Task: estimate the r2SCAN ΔSCF result for an added Al atom (bonded to 6 O at 1.89 to 2.00 Å; 3.0 Å into the monoclinic HfO2(010) from the electrode's outer plane) at Al on Hf's site (3.0 Å into the monoclinic HfO2(010) from the electrode's outer plane) in a stack of m-HfO₂(010) between two W(110) contacts (5.6 extra O/nm²) (remark: atoms' shifts narrowly missed their lab check; one small model of the interface; the oxide's binding energies are probably too high).
Answer: Al 2p core-electron binding energy (CEBE) from the Fermi level, with one-line calibration to experiment 75.20 eV

Task: estimate the LAK ΔSCF on r2SCAN geometries result for an added Al atom (bonded to 4 O at 1.77 to 1.82 Å; 2.8 Å into the monoclinic HfO2(001) from the electrode's outer plane) at Al on Hf's site (2.8 Å into the monoclinic HfO2(001) from the electrode's outer plane) in a stack of monoclinic-phase HfO₂(001) capacitor with Ti₃AlC(001) electrodes (remark: atoms' shifts narrowly missed their lab check; one small model of the interface; the stack's own moments are left out).
Answer: Al 2p core-electron binding energy (CEBE) from the Fermi level, with one-line calibration to experiment 75.32 eV

Q: What does r2SCAN ΔSCF give for an Al atom (bonded to 4 O at 1.73 to 1.79 Å; 5.0 Å into the amorphous Al2O3 from the electrode's outer plane) in a stack of amorphous Al₂O₃ capacitor with TiN(001) electrodes and 5.2 excess O atoms per nm² (remark: atoms' shifts narrowly missed their lab check; one small model of the interface; the stack has a lower, rebuilt form; the oxide's binding energies are probably too high)?
A: The Al 2p core-electron binding energy (CEBE) from the Fermi level, with one-line calibration to experiment is 75.02 eV.

Q: What does LAK ΔSCF on r2SCAN geometries give for an added Al atom (bonded to 3 O at 1.74 to 1.90 Å, 1 N at 2.25 Å and 1 Ti at 3.22 Å; 0.7 Å outside the electrode's outer plane) at Al on N's site (0.7 Å outside the electrode's outer plane) in a stack of amorphous HfO₂ capacitor with TiN(001) electrodes and 5.2 excess O atoms per nm² (remark: atoms' shifts narrowly missed their lab check; one small model of the interface; the stack has a lower, rebuilt form; includes a wider rearrangement of the stack; atoms move off their sites; the oxide's binding energies are probably too high)?
A: The Al 2p core-electron binding energy (CEBE) from the Fermi level, with one-line calibration to experiment is 73.95 eV.

Q: What does r2SCAN ΔSCF on HSE06 geometries give for an added Al atom (bonded to 4 O at 1.74 to 1.82 Å; 6.4 Å into the amorphous InGaZnO4 from the interface) at Al on Ga's site with added H (charge +1; 6.1 Å into the amorphous InGaZnO4 from the interface) in a stack of amorphous HfO₂/amorphous InGaZnO₄ heterostructure (remark: atoms' shifts narrowly missed their lab check; one small model of the interface)?
A: The EB(Al 2p) with respect to the VBM of a-InGaZnO₄, calibrated with a single experimental peak is 72.87 eV.

Q: What does PBEsol ΔSCF on HSE06 geometries give for the mean line of the regular Al atoms inside the amorphous Al2SiO5 in a stack of (0001) GaN capped with Al₂SiO₅ (remark: one small model of the interface)?
A: The aluminum 2p core-electron binding energy (ref. GaN VBM, single-line experimental calibration) is 73.99 eV.

Q: What does PBEsol ΔSCF on HSE06 geometries give for the mean line of the regular Al atoms inside the amorphous Al2O3 in a stack of Al2O3 on cation-terminated In0.5Ga0.5As(001) (remark: one small model of the interface; the alloy is an ordered stand-in)?
A: The aluminum 2p core-electron binding energy (ref. In₀.₅Ga₀.₅As VBM, single-line experimental calibration) is 74.39 eV.

Task: estimate the LAK ΔSCF on r2SCAN geometries result for an Al atom (bonded to 5 O at 1.79 to 2.05 Å; 5.5 Å into the amorphous Al2O3 from the electrode's outer plane) in a stack of amorphous Al₂O₃ layer contacted on both sides by W(110) (remark: atoms' shifts narrowly missed their lab check; one small model of the interface; the stack has a lower, rebuilt form; the oxide's binding energies are probably too high).
Answer: Al 2p core-electron binding energy (CEBE) from the Fermi level, with one-line calibration to experiment 76.10 eV